{"formula": "HfRu2IrO8", "sg": "Pmmm", "case": "(100) in-plane biaxial strain of +3%", "xc": "DFT-PBE", "mean atomic volume [Å³/atom]": 11.8}
{"formula": "AlVAs2I2", "sg": "Amm2", "case": "[100] axis strained by +3%, remaining dimensions unchanged", "xc": "PBE+D3(BJ)", "average distance from each atom to its closest neighbor [Å]": 2.678, "minimum first-shell coordination distance d_min of Al [Å]": 2.547, "longest Al bond length in the first coordination shell [Å]": 2.550}